[rVV10] H2Ba2SOI2 (Cm), on the lattice of H2Pb2SOI2: calculated minimum direct energy gap = 2.764 eV
[r2SCAN+D3(BJ)] BeAg2TiO4 (I-42m): min. optical phonon freq. at Γ (imag. as negative) = 21.77 cm⁻¹, average electronic part of the relative permittivity = 4.877, static refractive index n(0) averaged over directions = 2.208
[r²SCAN] Sr2YAgS4 (P2/m), on the lattice of Sr2YAgSe4: min. optical phonon freq. at Γ (imag. as negative) = -44.24 cm⁻¹, average electronic part of the relative permittivity = 5.137, static refractive index n(0) averaged over directions = 2.267
[HSE] TiAg2In (P4mm): density of electronic states g(E) within roughly 0.2 eV on either side of the Fermi level = 0.459 states/eV per atom, mean Fermi velocity ⟨vF⟩ = 5.193 10⁵ m/s
[MACE-MPA-0 (machine-learned potential)] LaPdZn2Al (Imm2): cell volume per atom = 20 A^3/atom
[HSE] breithauptite (nickel antimonide): calculated bandgap = 0.0 eV
[HSE] zinc aluminum selenide (P-42m), +1.5% uniaxial strain along [110]: calculated bandgap = 3.0 eV [measured: unstrained ZnAl2Se4 (I-4): band gap 3.5 eV (single crystal, 298 K)]
[rVV10] rhenium sulfide selenide (P2/m): incompressibility = 55 GPa
[HSE] HfPtGe (P63mc): density of electronic states g(E) within roughly 0.2 eV on either side of the Fermi level = 0.203 states/eV per atom
[HSE] chalcopyrite zinc tin arsenide, -0.5% biaxial strain in the (001) plane: min. optical phonon freq. at Γ (imag. as negative) = 65.90 cm⁻¹
[GGA-PBEsol] Co4Ni4AsP3 (I4mm), at 5 GPa: density of electronic states g(E) within roughly 0.4 eV on either side of the Fermi level = 0.380 states/eV per atom
[HSE06+D3] ZrS3 (P21/m), +2% uniaxial strain along [100]: calculated minimum direct energy gap = 1.998 eV, energy difference ΔE with respect to the unstrained lattice = 2.331 meV atom⁻¹, uniaxial stress (+ tensile, − compressive) = 1.828 GPa [measured: unstrained ZrS3 (ZrSe3 type, P21/m): smallest direct gap 2.57 eV (single crystal, E perpendicular to b, optical absorption)]